{"compound": "orthorhombic CsKPb2Br6", "space_group": "Amm2, no. 38", "method": "GGA-PBEsol", "remark": "doubtful: the cell and its end members may not have kept one structure", "enthalpy of mixing ΔH_mix from the Amm2 end members CsPbBr3 and KPbBr3 [meV/atom]": 2.724}